First-principles data

## ordered Cs0.5K0.5O [P-62m]
r2SCAN+rVV10 results
volume: 21 Å³/atom

## Lu7Ir5Te8 [Amm2]
DFT-r2SCAN results
shear modulus: 37 GPa
Young's modulus: 96 GPa

## RbLi2Br3 [Cmc21]
r2SCAN+rVV10 results
calculated smallest valence-to-conduction band separation at the same k-point: 4.96 eV

## spinel Cu2GeO4 [I41/amd]
DFT-r2SCAN results
density ρ: 5.79 g/cm³
formation energy with respect to competing phases: 36 meV per atom
cohesive energy of the solid: 4.47 eV per atom